DFT results

With r²SCAN, we obtain for TaFeRuAl (F-43m) a ΔE(VB1–VB2) of 0.00 eV.
Calculations on BaHgGeSe4 (Ama2) with r2SCAN+rVV10 yield a ΔE(VB1–VB2) of 0.02 eV.